DFT results

Formula & System & Theory & Result \\
\hline
first transition state in the aqueous cleavage of the Si-N bond of SiF2-NH in the ring SiF2NH(SiH2NH)2 (a cluster model of silicon nitride) by HF & 3 further explicit waters, etchant at 1 mol/L, associative path; at this point: Si-F forms and H transfer & ωB97M-V/SMD//B3LYP-D4 & Si-N Wiberg bond order (bond to the leaving group) 0.77; intrinsic atomic orbital charge on the central Si 1.94 e; intrinsic atomic orbital charge on the leaving N -1.19 e; Si-F Wiberg bond order (forming bond) 0.09 \\
second transition state in the aqueous cleavage of the Si-N bond of Si(OSiH3)3-NHSiH3 (a cluster model of silicon oxynitride) by HF with H3O⁺ & 3 further explicit waters, etchant at 1 mol/L, its parts already together, associative path; at this point: Si-N breaks & ωB97M-V/SMD//B3LYP-D4 & Si-N Wiberg bond order (bond to the leaving group) 0.19; intrinsic atomic orbital charge on the central Si 1.94 e; intrinsic atomic orbital charge on the leaving N -0.97 e \\